Simulation summary

| Crystal | Symmetry | Case | Functional | Remark | Result |
|---|---|---|---|---|---|
| BaHfS<sub>3</sub> | No. 167 | neutral vacant S site (Va<sub>S</sub>), supercell size: 30 atoms, reference: pure elements | HSE06 | doubtful: it includes the strain energy of another functional's geometry | E<sub>form</sub> 3.76 eV |
| Pt<sub>6</sub>SiY<sub>2</sub> | No. 166 | - | PBEsol | - | ΔE<sub>f</sub> -1.08 eV atom⁻¹ |
| ordered W<sub>0.5</sub>Mo<sub>0.5</sub>Pt | No. 123 | Zn-on-Pt substitution (Zn<sub>Pt</sub>), 1 out of 16 | r²SCAN | - | DOS near E<sub>F</sub> (about ±0.4 eV) 0.698 states/eV per atom |
| GeNiZr | No. 62 | (010) surface, 7.7 Å slab | r²SCAN+rVV10 | - | surface energy σ 2.49 J/m2 |
| MgAgAs-type LuPtSb | - | (110) surface, 11.4 Å slab | MACE-MPA-0 (machine-learned potential) | - | surface energy σ 1.08 J/m2 |
| B<sub>2</sub>Co<sub>3</sub>Sc | No. 191 | Ta-on-Sc substitution (Ta<sub>Sc</sub>), 1 out of 6 | r²SCAN | - | DOS near E<sub>F</sub> (about ±0.4 eV) 0.506 states/eV per atom |
| VSiC2 | P3m1 | neutral V interstitial, 48-atom cell | PBEsol | - | DOS near E<sub>F</sub> (about ±0.4 eV) 0.458 states/eV per atom |
| RuCd2C6N6 | P-31m | As substituting for N, 16.7% As | r²SCAN50 | - | calculated widest band gap in the vicinity of the Fermi level 6.411 eV; calculated HOMO-LUMO gap 6.411 eV |
| PtSSe | Pm | sheet, 2 layers | TM | - | EA 4.61 eV |
| F<sub>6</sub>NiPd | No. 148 | (10-10) surface, 4.3 Å slab | HSE06 | doubtful: the run may have ended in a false, metastable or unconverged electronic or spin state | largest local spin magnetic moment μ<sub>spin</sub> 2.310 μ_B |
| CdInSbSe | - | film with its surfaces parallel to the (11-20) planes, ~9 Å thick, indexed on the ordered crystal's axes | HISS+SOC | - | calculated E<sub>g</sub> (direct) 1.931 eV |
| TaNbCrRu | P4mm | - | WC | doubtful: it includes the strain energy of another functional's geometry | ΔE<sub>f</sub> -0.22 eV atom⁻¹ |